HSE06 gives a Ru substitutional on In (Ru(In)) in bixbyite In2O3 (Ia-3) (charge +1, spin 1, on the In site with 6 O at a mean 2.18 Å, about Ci symmetry, nucleus: In with 6 O at 2.11 to 2.22 Å, 3.83 Å from the atom with the most spin, mean of 2 alike) (remark: the isotropic part lacks core polarization) a ¹¹⁵In isotropic hyperfine constant of 14.3 MHz and a b(¹¹⁵In) (A∥ = a + 2b) of 1.22 MHz.